First-principles data

KCeSiSe4 (P21); r²SCAN+rVV10; electrons per atom (filled shells, Se 4p): 4.6; band centre from the valence band top (filled shells, Se 4p): -2.84 eV
K2TeClF5 (P21/c); r2SCAN; electrons per atom (filled shells, Cl 3p): 5.8; band centre from the valence band top (filled shells, Cl 3p): -0.23 eV; electrons per atom (filled shells, F 2p): 5.6; band centre from the valence band top (filled shells, F 2p): -3.70 eV